H-passivated Ge(110), reaction SiH2(g) + H* → SiH3* (insertion in a surface bond) at a surface Ge atom, 1.36 nm² slab cell / r2SCAN+rVV10 / Si-Ge bond length of the newly formed bond in the product 2.39 Å / Si-H bond length of the newly formed bond in the product 1.48 Å